Simulation summary

Within PBE, a (11-20)-cut slab of PtCu (thickness ≈ 10 Å, indexed as {110} in the underlying cubic cell, Co substituted for the outermost Cu) is found to have an E_vac − EF of 4.70 eV.

A sheet of YCl (R-3m) (1 layer) was studied in PBEsol, where its E_vac − EF equals 4.83 eV.

Within PBE, a (100)-cut slab of elemental tin (t ≈ 9 Å, outermost Sn atoms replaced with Ge) is found to have an E_vac − EF of 4.34 eV.

Within r²SCAN, the nickel monosilicide(100) surface (Pmmn) (d_slab = 17.7 Å) is found to have an E_vac − EF of 4.87 eV. When NiSi (Pnma) is measured, the work function is 4.82 eV.